{"compound": "H/Si(110) at a coverage of one H on every top-layer Si atom", "system": "etch step (*Si)(*SiH)2Si(OH) + H2O(g) + NH3(g) → (*SiH)2Si(OH)2 + *SiH + NH3(g) (H2O breaking the Si-Si back bond, with NH3 as the proton's relay), computational cell spanning 1.25 nm² in the surface plane", "method": "r2SCAN+rVV10", "remark": "the saddle covers only a later part of the step", "Si-O distance at the transition state (a bond that the reaction forms) [Å]": 1.65, "N-H distance at the transition state (a bond that the reaction forms) [Å]": 1.02, "Si-H distance at the transition state (a bond that the reaction forms) [Å]": 1.78, "scissile O–H bond length in the transition structure [Å]": 4.40, "scissile N–H bond length in the transition structure [Å]": 1.37, "TS bond distance of the Si–Si bond cleaved in the reaction [Å]": 4.25}
{"compound": "Zr substituting for Cu at the coincidence interface of Al-terminated θ-CuAl2(001) with two sheets of graphene", "system": "substituting for Cu 0.5 Å from the interface plane, one solute atom per 1.08 nm², matched at 3:20 surface cells, rotated by 15°, graphene strained by 3.5% and -0.4%", "method": "r2SCAN+rVV10", "remark": "not checked against measurements; an idealized interface, with no sites tried inside the graphene; the boundary rebuilt around the solute; the solute relaxes over 1 Å off that site", "energy change on moving the solute from a substitutional site in bulk CuAl2 to the segregation site [eV]": -1.42}
{"compound": "amorphous indium zinc oxide with an atomic In:Zn ratio of 2:1", "system": "In atom (bonded to 5 O; 3.00 Å from the defect) at interstitial H (charge -1; as a hydroxyl; nearest metals Zn at 2.4 Å, In at 2.8 Å, In at 2.9 Å, In at 3.0 Å and In at 3.1 Å)", "method": "LAK on r2SCAN geometries", "remark": "such values missed their lab check, which had only other elements; a learned potential made the glass; metals trap two of the electrons, and in HSE06 such forms are almost never as stable as charge +1", "¹¹⁵In quadrupole coupling C_Q (eQV_zz/h) [MHz]": 377}
{"compound": "Si dangling bond backed by two O and one Si near the SiO2/Si(001) interface (model 2)", "system": "0.9 Å into the amorphous SiO2 from interface 1, total charge 0, reaction: Si-F + H2O → Si-OH + HF", "method": "RPBE", "remark": "one path at one site in one model; the products have a lower arrangement; not checked against measurements", "E_TS − E_FS [eV]": 0.96, "energy of reaction (final minus initial state) [eV]": 0.57}
{"compound": "amorphous indium gallium zinc oxide with an atomic ratio of In:Ga:Zn = 10:1:1", "system": "O atom (bonded to 4 In; 3.67 Å from the defect) at interstitial H (charge +1; as a hydroxyl; nearest metals In at 2.6 Å, In at 2.6 Å, Zn at 2.7 Å, In at 2.8 Å and In at 3.3 Å)", "method": "LAK on r2SCAN geometries", "remark": "such values missed their lab check; a learned potential made the glass", "¹⁷O C_Q [MHz]": 1.73}
{"compound": "a 6-atom Bi cluster on a free monolayer of MoS2, with one top S in 16 missing", "system": "unreacted with the surface", "method": "HSE06+D3(BJ)//r2SCAN+rVV10", "remark": "the same calculation in r2SCAN+rVV10 missed its lab check; only one of the forms has an atom in the vacancy; the flat form isn't level", "E(heaped or upright) − E(flat-lying) [eV]": -3.79}
{"compound": "O interstitial near the SiO2/4H-SiC(11-20) interface", "system": "bonded to 1 C + 1 Si at q = 0 and to 4 Si at q = -2, 4H-SiC, 7.4 Å from interface 2", "method": "HSE", "remark": "one site in one model; this method missed its lab check; includes rebonding", "offset ΔQ of the potential energy minima in the configuration coordinate diagram, 0/-2 [amu^½ Å]": 10.6}
{"compound": "fluorinated monoclinic HfO2(-111), with 18.3 F per nm²", "system": "one impact of a neutral 25 eV Ar atom, incident along the normal, on a line that passes 1.88 Å from F 1.8 Å above the top and 1.18 Å from F 1.2 Å above the top, slab at 0 K, depths below the host's highest atom, negative above it", "method": "r2SCAN molecular dynamics", "remark": "the total energy wasn't well conserved; one trajectory, not a mean", "lattice kinetic energy of the slab at time 1.2 fs [eV]": 0.00, "lattice kinetic energy of the slab at time 7.1 fs [eV]": 0.00, "lattice kinetic energy of the slab at time 13.1 fs [eV]": 0.02, "lattice kinetic energy of the slab at time 19.3 fs [eV]": 0.71, "lattice kinetic energy of the slab at time 22.1 fs [eV]": 2.09, "lattice kinetic energy of the slab at time 27 fs [eV]": 6.31}
{"compound": "alpha-phase Al2O3 with a clean exposed (0001) plane", "system": "ordered monolayer of the carboxylic acid C7HF5O2 (R-COOH → RCOO* + H*, R = pentafluorophenyl, H* on a surface anion)", "method": "rev-vdW-DF2", "remark": "not checked against measurements; a small difference, which magnifies errors", "grafting energy per additional molecule between grafting densities of 2.56 and 3.41 nm⁻² (negative = favourable) [eV]": -3.0}
{"compound": "C2H6 on clean β-Si3N4(0001)", "system": "molecular adsorption, coverage 0.67 nm⁻²", "method": "r2SCAN+rVV10", "remark": "the surface is metastable, as it has a lower form; at best metastable, as a reacted form is lower in r2SCAN+rVV10", "min. d(H–Si), adsorbate H to surface Si [Å]": 1.89, "largest change in C–H bond distance upon adsorption [Å]": 0.041, "largest change in C-C bond length on adsorption [Å]": -0.008}
{"compound": "amorphous indium zinc oxide with an atomic In:Zn ratio of 1:5", "system": "O atom (bonded to 4 Zn; 3.59 Å from the defect) at interstitial H (charge +1; as a hydroxyl; nearest metals Zn at 2.4 Å, Zn at 2.6 Å, Zn at 2.6 Å, Zn at 2.8 Å and Zn at 2.9 Å)", "method": "r²SCAN", "remark": "not checked against measurements; a learned potential made the glass; includes a lasting rearrangement of the glass; without the cell's charged background, about 0.2 eV higher per unit of positive charge; with the core hole its sign may differ", "initial-state ΔBE(O 1s) vs. the O mean in the defect-free film [eV]": 0.22, "change in the atom's initial-state O 1s binding energy on introducing the defect [eV]": -0.01}
{"compound": "fully OH-capped 4H-SiC(0001) surface, one OH per topmost Si", "system": "ordered monolayer of the aminosilane C10H16F9NSi (O-H* + R-SiMe2(NMe2) → O-SiMe2R* + HNMe2, R = 1H,1H,2H,2H-perfluorohexyl)", "method": "optB88-vdW on rev-vdW-DF2 geometries", "remark": "this kind of calculation missed its lab check; on the hexagonally stacked one of this polytype's two terraces", "SAM packing density with the lowest energy per adsorbate (2.04 vs 2.44 vs 3.05) [molecules/nm²]": 2.04}
{"compound": "aluminum adatom on iron (100)", "method": "transition-state theory on RPBE", "remark": "the same calculation in r2SCAN+rVV10 missed its lab check on barriers", "jump rate per path along the easiest diffusion direction at 25 °C [s⁻¹]": 4.9, "jump rate per path along the easiest diffusion direction at 100 °C [s⁻¹]": 1300, "jump rate per path along the easiest diffusion direction at 250 °C [s⁻¹]": 750000, "jump rate per path along the easiest diffusion direction at 400 °C [s⁻¹]": 2.5e+07}
{"compound": "Y atom inserted into amorphous In2O3", "system": "+3 charge state, Fermi level at the middle of the gap, averaged over supercells using the most stable site in each", "method": "PBEsol on r2SCAN geometries", "remark": "not checked against measurements; a learned potential made the glass", "E_sol (ref. bulk Y) [eV]": -8.66, "solution energy relative to a free Y atom [eV]": -13.27}
{"compound": "gas-phase ligand exchange Co(Me-amd)2 + SiH2Cl2 → Co(Me-amd)Cl + SiH2ClN(C(CH3)(NCH3))(CH3)", "system": "Me-amd: N,N'-dimethylacetamidinate", "method": "ωB97M-V on a saddle from the learned potential OrbMol-v2", "remark": "not checked against measurements; DFT didn't confirm this saddle", "transition-state electronic energy relative to the separated reactants (quartet path, step 1 of 2) [kJ/mol]": -28.3}
{"compound": "thermal ALD of CuAl on Al/Cu-terminated η2-CuAl(001) (axes b < c < a) from [Cu(iPr-amd)]2, then AlCl3, then H2", "system": "doses: 10 Pa for 2 s then 100 Pa for 10 s then 100 Pa for 10 s, with 5 s purges, iPr-amd: N,N'-diisopropylacetamidinate", "method": "a mean-field microkinetic model on RPBE//rev-vdW-DF2 (worse than guessing on published processes)", "remark": "this model missed its lab check; growth from the precursor alone may be false; the precursor already loosens a ligand as it lands; the model has no sink for the precursor's carbon, so any that stays limits growth; saturation is unsure, as dense layers rebuild the surface; no growth of CuAl, with solid C favoured; that may be false, as this functional puts deposition too far uphill", "net GPC (Al, 200 °C) [atoms/nm²]": 0.00, "net GPC (Cu, 200 °C) [atoms/nm²]": 0.00}
{"compound": "reaction Ti(N(CH3)2)2Cl2(g) + 2 SiH3N(CH3)2(g) → TiSi2(s) + 4 CH3NCH2(g) + 4 H2(g) + 2 HCl(g)", "method": "ωB97M-V with measured sublimation enthalpies and rev-vdW-DF2's formation energy of the solid", "remark": "this method missed its lab check", "298 K reaction enthalpy [eV]": 5.86}
{"compound": "an extra Ag atom in hydrogenated amorphous silicon carbonitride (SiCN:H) with 39% H", "system": "charge 0, mean over cells' lowest sites", "method": "DD-PBE0 on r2SCAN geometries", "remark": "not checked against measurements; the glass is a bond-switching model", "solution energy relative to a free Ag atom [eV]": -0.26}
{"compound": "In vacancy near the interface of Al2O3 on In-terminated InP(001)", "system": "interface 1, upper (001) surface of InP, cation-terminated, adjoining Al2O3: site 6.5 Å within InP, bonded to 4 P", "method": "HSE", "remark": "one site in one model; the defect moves or rebonds away from this site; not converged with the cell's size; this method missed its lab check", "trap energy E_T − E_V for the +1/-3 transition, with respect to the InP valence band [eV]": 1.16, "distance below the InP CBM of the Fermi level at which charge states +1 and -3 have equal formation energy [eV]": 0.16, "E_t − E_v (+1/-3), a-Al2O3 [eV]": 2.94, "thermodynamic transition level (+1/-3), energy below the conduction band minimum of amorphous Al2O3 [eV]": 2.50}
{"compound": "Al(CH3)2Cl on iodine-covered, Al-terminated θ-CuAl2(001) (I coverage 6.8 nm⁻²)", "system": "1.46 nm² of surface per periodic cell", "method": "r2SCAN+rVV10//rev-vdW-DF2", "remark": "the same calculation in rev-vdW-DF2 missed its lab check on clean surfaces", "adsorption energy, with more negative values meaning stronger binding [eV]": -0.65}
{"compound": "polar Pca2_1 Hf0.5Zr0.5O2(001) slab between the Ti faces of two TiN(111) electrodes shorted together", "system": "8 cation planes thick, ordered alloy, rock-salt TiN strained to fit the film, abrupt single-domain model, polarization counted from cubic fluorite, with Y in place of all the outermost cations and 1/2 O removed for each outermost cation at its top interface, at the top electrode", "method": "spin-polarized r2SCAN+rVV10 on geometries relaxed without spin", "remark": "the same calculation in r2SCAN+rVV10 missed its lab check; includes any change in the interface's bonding", "ferroelectric modulation of the electron barrier height (polarisation away from minus towards the electrode) [eV]": 1.31}
{"compound": "amorphous indium zinc oxide with an atomic In:Zn ratio of 5:1", "system": "In atom (bonded to 6 O at 2.02 to 2.46 Å), undefected host, quenched structure no. 3", "method": "r²SCAN", "remark": "such values missed their lab check, which had only other elements; a learned potential made the glass", "¹¹⁵In quadrupole coupling C_Q (eQV_zz/h) [MHz]": 331, "quadrupolar asymmetry parameter η_Q": 0.81}
{"compound": "an O vacancy with added 2 H near the interface of amorphous Al2O3 on monolayer MoS2", "system": "1.5 Å into the amorphous Al2O3 from interface 1", "method": "HSE06+D3(BJ)", "remark": "one site in one model; the passivant doesn't stay bonded at the defect", "net spin magnetic moment in charge state +4 [Bohr magnetons]": 0.00}
{"compound": "tetragonal hafnium(IV) silicate", "space_group": "I41/amd", "system": "La-Si pair (La(Hf)–Si(Hf)), charge -2, C1 symmetry, atom: the defect's Si, with 3 O as neighbours", "method": "r²SCAN", "ω_E (stiffest axis, all other atoms clamped) [cm^-1]": 497, "Einstein-oscillator wavenumber ν̃_E for one atom vibrating along its second-stiffest axis in an otherwise rigid lattice [cm^-1]": 405, "single-atom vibrational frequency in the softest direction with all other atoms frozen [cm^-1]": 376}
{"compound": "the reactant complex of the gas-phase ligand exchange Co(tmeda)Cl2 + SiH2I2 → Co(tmeda)ClI + SiH2ClI", "system": "quartet; tmeda: tetramethylethylenediamine", "method": "ωB97X-D3(BJ)", "silicon–chlorine distance for the bond that the reaction forms [Å]": 3.26, "Mayer bond order (MBO) of the Si–Cl bond created during the reaction": 0.08}
{"compound": "fluorinated bixbyite In2O3(111), with 3.4 bridging F per nm²", "system": "recoil ejection of O from the surface, kick along the outward normal to the O atom, which has 4 O-In bonds to the surface and lies 1.83 Å below the highest atom, 1.78 nm² cell at 0 K, one trajectory after a recoil of 8.18 eV", "method": "r2SCAN molecular dynamics", "restoring force on the oxygen atom at t = 5.48 fs [eV/Å]": 1.53, "restoring force on the oxygen atom at t = 11.25 fs [eV/Å]": 3.08, "restoring force on the oxygen atom at t = 16.58 fs [eV/Å]": 4.08, "restoring force on the oxygen atom at t = 24.33 fs [eV/Å]": 3.61, "restoring force on the oxygen atom at t = 34.35 fs [eV/Å]": 1.47, "restoring force on the oxygen atom at t = 46.35 fs [eV/Å]": 0.99}
{"compound": "aqueous conversion of [Mo(C6H4O2)(OH)2(H2O)2] (distorted octahedral, triplet, ligand bound by 2 phenolic O) to [MoO(C6H4O2)(H2O)2] (square pyramidal, singlet, ligand bound by 2 phenolic O)", "system": "balanced by liquid water; ligand, in any protonation state: catecholate", "method": "LC-ωPBE-D3(BJ)/SMD//B3LYP-D4 with no outer waters", "remark": "not checked against measurements", "ΔG° at 25 °C [kJ/mol]": 26.0}
{"compound": "amorphous indium gallium zinc oxide with an atomic ratio of In:Ga:Zn = 1:1:4", "system": "Zn atom (neighbours O at 1.88, 1.92, 1.97 and 2.10 Å; nearest metal Zn at 2.70 Å; 6.42 Å from the defect) at an O vacancy holding one H (charge 0; as H on metal; the missing O was bonded to 1 In and 2 Zn; nearest metals Zn at 1.6 Å, In at 2.1 Å, In at 2.5 Å, Ga at 3.0 Å and Zn at 3.0 Å)", "method": "r²SCAN", "remark": "a learned potential made the glass; this form is never the stable one in HSE06", "integrated s spin density within the atom's PAW sphere [electrons]": 0.002, "p component of the local spin magnetization in the PAW sphere [electrons]": 0.002, "n_d↑ − n_d↓ in the atom's PAW sphere [electrons]": 0.002}
{"compound": "clean Pt(111)", "system": "reaction C5H5* → C5H4* + H* (ligand's decomposition on a metal; following CpH → C5H5* + H), cell cross-section 1.07 nm² parallel to the surface", "method": "r2SCAN+rVV10", "remark": "its electronic state is in doubt", "net charge of the reacting H atom from Bader analysis of the transition state [e]": 0.09}
{"compound": "a single Co adatom on one layer of pseudomorphic Ru on Mo(110)", "method": "transition-state theory on PBEsol", "remark": "not checked against measurements; the adatom is partly embedded, or the surface buckles under it; probably depends on the cell's size; the added element's arrangement is assumed; the prefactor is assumed, and may be tenfold off", "jump rate per path along the easiest diffusion direction at 25 °C [s⁻¹]": 220000, "jump rate per path along the easiest diffusion direction at 100 °C [s⁻¹]": 8.6e+06, "jump rate per path along the easiest diffusion direction at 250 °C [s⁻¹]": 6.2e+08, "jump rate per path along the easiest diffusion direction at 400 °C [s⁻¹]": 7e+09}
{"compound": "hexagonal lanthanum sesquioxide", "system": "F-Hf pair (F(O)–Hf(La)), most stable geometry for each charge state", "method": "r²SCAN", "remark": "the supercell may bias an open shell's anisotropy; unreliable, as a carrier is only weakly bound; not checked against measurements", "strain derivative of the defect formation energy, dE_f/dε, for biaxial tension in the (001) plane, q = +1, E_F at the VBM [meV/%]": 66, "strain sensitivity of the defect formation energy under [100] uniaxial tensile stress, signed minimum over orientations (q = +1, Fermi level at VBM) [meV/%]": -39, "max. dE_f/dε over orientations (uniaxial stress ∥ [100], tensile ε > 0, q = +1, E_F = E_VBM) [meV/%]": 44}
{"compound": "reaction 1/2 [Cu(Me-amd)]2(g) + Zn(C2H5)2(g) → Cu(s) + Zn(Me-amd)(C2H5)(g) + 1/2 C2H4(g) + 1/2 C2H6(g)", "system": "Me-amd: N,N'-dimethylacetamidinate", "method": "r2SCAN+rVV10//rev-vdW-DF2", "remark": "this method missed its lab check, putting depositions too far uphill", "ΔE_elec of reaction [eV]": -1.02, "thermodynamic driving force as ΔG of reaction at 200 °C, each gas at 1 bar [eV]": -1.51, "thermodynamic driving force as ΔG of reaction at 300 °C, each gas at 1 bar [eV]": -1.60, "thermodynamic driving force as ΔG of reaction at 400 °C, each gas at 1 bar [eV]": -1.70}